ZrSn₂Se₆ (space group P3̄m1, no. 164) was studied in HSE06+D3(BJ), where its electron effective mass equals 0.44 mₑ.

TiSiC₂ (space group P4̄m2, no. 115) was studied in LDA (remark: doubtful: the gap is so narrow that the bands may be inverted), where its electron effective mass equals 0.46 mₑ.

Within LDA, RbLi2PBr6 (space group R-3) (remark: doubtful) is found to have an electron effective mass of 0.70 mₑ.

NaLi₃O₂ (space group Pn3̄m, no. 224) was studied in PBEsol+D3(BJ), where its electron effective mass equals 0.52 mₑ.

Within r²SCAN+rVV10, HfZr₃Cl₈ (space group R3m, no. 160) is found to have an electron effective mass of 0.72 mₑ.

Bi₂CrAlO₆ (space group R3, no. 146) was studied in r²SCAN, where its electron effective mass equals 0.46 mₑ.

Within PBEsol, SbSAt (space group P2₁/m, no. 11) is found to have an electron effective mass of 0.19 mₑ.

Within PBEsol, Cs₂ScInTe₄ (space group C2, no. 5) is found to have an electron effective mass of 0.48 mₑ.

KHClI (space group Pm) was studied in r²SCAN, where its electron effective mass equals 0.43 mₑ.

Within r²SCAN, SrPdBr₆ (space group R3̄, no. 148) is found to have an electron effective mass of 1.87 mₑ.

Zn₂HfO₄ (space group Fd3̄m, no. 227) was studied in vdW-DF3-opt2, where its electron effective mass equals 0.33 mₑ.

CdHgZn₂S₄ (space group I4̄2m, no. 121) was studied in r²SCAN+D3(BJ), where its electron effective mass equals 0.15 mₑ.

Within r²SCAN, Ba₃SiO (space group Imma, no. 74) (remark: doubtful: the gap is so narrow that the bands may be inverted) is found to have an electron effective mass of 0.19 mₑ.

Within PBEsol, Cd₂AsI (space group I4̄2d, no. 122) is found to have an electron effective mass of 0.07 mₑ.

Na₂Pd₃Se₄ (space group Fmmm, no. 69) was studied in r²SCAN (remark: doubtful: the gap is so narrow that the bands may be inverted), where its electron effective mass equals 0.37 mₑ.

Within PBEsol+D3, BaSr₂Bi₂ (space group P3̄m1, no. 164) (remark: doubtful: it relaxed to a cell whose proportions differ from the given one's by over 8%) is found to have an electron effective mass of 0.10 mₑ.

KInP₂S₆ (space group Imm2, no. 44) was studied in MS2, where its electron effective mass equals 0.80 mₑ.

Within r²SCAN+rVV10, InAl3Ga3P4Sb3 (space group Cm) is found to have an electron effective mass of 0.36 mₑ.

Within TASK, Rb2SrSnS4 (space group I-42m) is found to have an electron effective mass of 0.99 mₑ.

GaAlB₂N₄ (space group Pm, no. 6) was studied in LAK (remark: doubtful), where its electron effective mass equals 0.46 mₑ.

AgAl2AsSe2 (space group I-4m2) was studied in MS0, where its electron effective mass equals 0.19 mₑ.

TlSrSCl (space group R3m, no. 160) was studied in r²SCAN (remark: doubtful), where its electron effective mass equals 1.17 mₑ.

Within PBEsol+U, LaTlSe₂ (space group R3̄m, no. 166) is found to have an electron effective mass of 1.02 mₑ.

Cd₂Mg₂STe₃ (space group P3m1, no. 156) was studied in vdW-DF3-opt1, where its electron effective mass equals 0.14 mₑ.

Within WC, CsNa₂CuO₂ (space group I4/mmm, no. 139) is found to have an electron effective mass of 0.52 mₑ.

Al3PAsSb (space group C2221) was studied in r²SCAN (remark: doubtful), where its electron effective mass equals 0.31 mₑ.

Al₆As₅Sb (space group P4̄m2, no. 115) was studied in r²SCAN+rVV10 (remark: doubtful), where its electron effective mass equals 0.30 mₑ.

Within r²SCAN, MgHg₃S₄ (space group P4̄3m, no. 215) is found to have an electron effective mass of 0.10 mₑ.

In₂SeS (space group P2/m, no. 10) was studied in PBEsol (remark: doubtful: it relaxed to a cell whose proportions differ from the given one's by over 8%), where its electron effective mass equals 0.28 mₑ.

Ba₂CdH₆ (space group P3̄m1, no. 164) was studied in r²SCAN, where its electron effective mass equals 0.37 mₑ.

Fr₂Li₃I₅ (space group C2/m, no. 12) was studied in r²SCAN+D3(BJ)-ATM, where its electron effective mass equals 0.32 mₑ.

Ba2SrW2O9 (space group R-3m) was studied in PBEsol, where its electron effective mass equals 0.88 mₑ.